Simulation summary

Crystal, System, Functional, Remark, Result
"amorphous multicomponent oxide with In, Ga and Zn cations in a mole ratio of 4:1:1", "In atom (bonded to 6 O at 2.07 to 2.48 Å), melt-quench model no. 5, without defects", r2SCAN with semicore states, "such values missed their lab check, which had only other elements; a learned potential made the glass", ¹¹⁵In NMR quadrupolar coupling parameter C_Q -168 MHz
"amorphous multicomponent oxide with In, Ga and Zn cations in a mole ratio of 1:1:2", "In atom (bonded to 6 O; 2.66 Å from the defect) at interstitial H (charge +1; as a hydroxyl; nearest metals Zn at 2.4 Å, Zn at 2.4 Å, Zn at 2.5 Å, In at 2.7 Å and Zn at 2.8 Å)", r2SCAN, "such values missed their lab check, which had only other elements; a learned potential made the glass; includes a lasting rearrangement of the glass", ¹¹⁵In NMR quadrupolar coupling parameter C_Q -250 MHz; electric field gradient asymmetry parameter 0.52